DFT results

hexagonal Zr-Ta-Ir compound Zr2Ta3Ir in P6_3/mmc
functional: r²SCAN
density of states within about 0.4 eV of the Fermi energy: 0.656 states/eV per atom

TiO2-II, Ag substituting for Ti, 12.5% Ag doping
functional: r²SCAN
total spin moment per cell: 1 μB
largest atomic spin magnetic moment: 0.348 μB

tetragonal Sc-Ti-Ga compound ScTi2Ga4 in I4/mmm, neutral antisite Sc on the Ga sublattice, 28-atom supercell, referenced to the pure elements
functional: LDA
remark: doubtful: it includes the strain energy of another functional's geometry
energy of formation: 1.2 eV

tetragonal Mo-Cr compound MoCr8 in I4/mmm
functional: HSE
calculated band gap: 0.0 eV

trigonal Na2H6PtO6 in P-3
functional: r²SCAN+D3(BJ)
ΔE_f: -1.2 eV atom⁻¹

(100)-oriented tetragonal Mn-Fe-Ni compound MnFe2Ni3 surface in P4/nmm, t_film = 3.5 Å
functional: HSE
net spin moment: 2.2 μB per atom

Co2NiPtCu6 in Pm
functional: LDA
remark: doubtful: it includes the strain energy of another functional's geometry
ΔE_f: 0.1 eV atom⁻¹

TaNbNi in Fddd
functional: GGA-PBEsol
density of states within about 0.4 eV of the Fermi energy: 1.038 states/eV per atom

(110)-oriented monoclinic Ti-Ir-Ga compound Ti8Ir2Ga surface in C2/m, t_film = 8.2 Å
functional: LDA
vacuum work function: 3.7 eV

tetragonal Sr-Au-Ag compound SrAu2Ag2 in I4/mmm
functional: r²SCAN
lattice parameter along the a axis: 4.188 Å
lattice parameter c: 12.92 Å

CsSnSbBr6 in P312
functional: PET-OMAD-S (machine-learned potential)
second-order elastic constant C11: 16.14 GPa
second-order elastic constant C12: 12.80 GPa
second-order elastic constant C13: 8.91 GPa
second-order elastic constant C33: 3.85 GPa
second-order elastic constant C44: 4.27 GPa

RuSn in Pm-3m, neutral H interstitial, 32-atom cell
functional: revTPSS
remark: doubtful
total spin moment per cell: 0.005 μB
largest atomic spin magnetic moment: 0.003 μB

TlSbO4 in Cmmm, (010) surface, 10.8 Å film
functional: SOGGA
ionization potential (IP): 7.2 eV

AgInSe2 in R-3m, Zn substituting for In, 1 in 7
functional: GGA-PBEsol
substitution energy: 0.7 eV

(110)-oriented tetragonal Mg-Pt-Au compound Mg3PtAu2 surface in P4/mmm, t_film = 9.0 Å
functional: HSE
remark: doubtful: it includes the strain energy of another functional's geometry
surface energy γ: 1.0 J/m²

tetragonal dysprosium cobalt silicide (DyCo2Si2) in I4/mmm, (100)-oriented surface, t_film = 7.7 Å
functional: GGA-PBEsol
surface energy γ: 2.3 J/m²

cubic Mg-Pt-In compound MgPtIn in F-43m
functional: MS-PBEl
average volume per atom: 21 Å³ per atom

monoclinic calcium hafnium tantalum nitride (Ca2HfTaN4) in P2/m, O substituting for N (next to 3 Ca, 2 Hf and 1 Ta), 1-in-16 replacement
functional: GGA-PBEsol
density of states within about 0.4 eV of the Fermi energy: 0.216 states/eV per atom

SrCuO4 in P-1
functional: GGA-PBEsol
elastic-constant Debye temperature T_D: 343.9 K

Sc3Ir2Ni in P4/mmm
functional: HSE
density of states within about 0.2 eV of the Fermi energy: 0.280 states/eV per atom

MgIrP in P-62m, As substituting for P (next to 3 Ir and 6 Mg), 16.7% As
functional: SCAN
density of states within about 0.4 eV of the Fermi energy: 0.234 states/eV per atom

tetragonal Co-Ga-Al compound CoGa4Al in I4/mcm
functional: HSE
density of states within about 0.4 eV of the Fermi energy: 0.304 states/eV per atom

rhombohedral perovskite LaCuO3, Mo substituting for Cu, 1-in-8 replacement
functional: PBEsol+DMFT
largest long-lived d-shell local moment in the paramagnetic state: 0.245 μB
maximum instantaneous local moment of a d shell: 0.959 μB

AlSiTe in R-3m, sheet, 1 layer
functional: rVV10
harmonic mean of the directional hole effective masses: 1.997 m₀